Compound, Case, Functional, Remark, ¹⁷O NMR quadrupolar coupling parameter C_Q [MHz], η (EFG)
amorphous In-Zn mixed oxide with a molar In-to-Zn ratio of 1:3, "O atom (bonded to 4 Zn; 2.46 Å from the defect) at interstitial H (charge -1; as H on metal; nearest metals Zn at 1.7 Å, Zn at 1.8 Å, Zn at 2.5 Å, Zn at 2.6 Å and Zn at 3.0 Å)", r2SCAN, such values missed their lab check; a learned potential made the glass; usually not the lowest form at this charge; includes a lasting rearrangement of the glass, -2.10, 0.42